Calculated properties

Calculations on the O8SiSrV2(10-10) surface (space group P-3) (13.8 Å film) with rVV10 (remark: doubtful: it includes the strain energy of another functional's geometry) yield a surface energy σ of 1.01 J m⁻².
With LDA, we obtain for manganese(II) hexafluorotitanate (space group Fm-3m) a max. atomic spin moment m_s of 4.515 Bohr magnetons.
With LDA, we obtain for the (001) surface of SiSn (space group I213) (3.6 Å film, hydrogen-capped) a conduction band minimum below the vacuum level of 3.29 eV.
With HSE06, we obtain for the GaRh2V(100) surface (space group I4/mmm) (3.9 Å film) (remark: doubtful: it includes the strain energy of another functional's geometry) a surface energy σ of 2.13 J m⁻².
Calculations on BaMgPdSr (space group R3m) with r2SCAN yield an a-axis length of 4.620 Å, a c-axis lattice parameter of 25.12 Å, a density of 3.816 g/cm3, a nearest-neighbor distance averaged over all atoms of 3.064 Å and a smallest interatomic separation of 2.667 Å.
With PBEsol+DMFT, we obtain for GeTiZr (space group I4/mmm) a largest persistent d-electron local moment in the paramagnet of 0.333 Bohr magnetons, a largest instantaneous d-shell magnetic moment of 1.666 Bohr magnetons and a quasiparticle mass enhancement 1/Z of 1.251.
With r2SCAN, we obtain for Ca2CuNi3Si2 (space group P3m1) a heat of formation of -0.50 eV/atom.
Calculations on TaMo3Ge4Si4 (space group Pm) with HISS yield an electronic DOS in a window of about ±0.4 eV centered on the Fermi energy of 0.148 states/eV per atom.